First-principles data

crystal  space group  system  method  result
(010)-oriented orthorhombic AuCuSn2 surface  Imm2  slab thickness = 15.7 Å  r2SCAN  calculated band gap E_g 0.00 eV
WRuO4  Cmmm  -  PET-MAD-S 1.6 (machine-learned potential)  Hill-averaged shear modulus G_H 96.12 GPa; Hill-averaged Young's modulus 253.6 GPa
LaMn2Si2  I4/mmm  (101) surface, 3.7 Å film  PBE  total magnetic moment per atom 1.20 μB/atom
BeBr2  P3121  neutral Br vacancy, 27-atom cell, Be-rich  PBE  formation enthalpy 2.58 eV
monoclinic PbSnS2  C2/m  -  PBEsol  atomic volume 24.7 Å^3/atom
Ti2TaVSi4  Pmm2  neutral Ta-on-V antisite, 32-atom cell  r2SCAN  density of states within about 0.4 eV of the Fermi energy 0.492 states/eV per atom
rhombohedral Li2CdZnP2  R3m  (0001) biaxial strain ε = +2% (a {111} plane of the underlying cubic structure)  PBEsol  cell length a 4.227 Å; lattice parameter c 20.17 Å
(100)-oriented monoclinic GaAl surface  C2/m  slab thickness = 4.7 Å  LDA  calculated band gap E_g 0.00 eV